First-principles data

CaMn$_{2}$As$_{2}$ [#164] by r²SCAN -> maximum local magnetic moment 4.05 μB, magnetisation μ$_{0M}$ 0.00 T, E(lowest non-FM order) − E(FM) -329 meV per magnetic atom
CsHgScSe$_{3}$ [#11] by r2SCAN+rVV10 -> crystal density 5.72 g/cc, signed distance to the hull of all other phases (positive above) 45 meV per atom, atomization energy per atom 3.62 eV atom⁻¹
Cu$_{4}$TiS$_{4}$ [#121] by r2SCAN+rVV10 -> theoretical E$_{g}$ 1.58 eV
ThSb$_{2}$N [#139] by r2SCAN+rVV10 -> crystal density 7.49 g/cc, signed distance to the hull of all other phases (positive above) 104 meV per atom, atomization energy per atom 5.20 eV atom⁻¹, Fermi-level density of states 0.21 per eV per atom
Tl$_{2}$SrI$_{4}$ [#139] by r2SCAN+rVV10 -> total (electronic + ionic) dielectric constant 15.9
cesium hexafluoroarsenate [#148] by HSE06 -> theoretical E$_{g}$ 8.36 eV
KNaMg$_{2}$H$_{3}$F$_{3}$ [#155] by r²SCAN -> total magnetic moment per atom 0.00 μB/atom
Zr$_{5}$Ga$_{3}$ [#193] by r²SCAN -> total magnetic moment per atom 0.15 μB/atom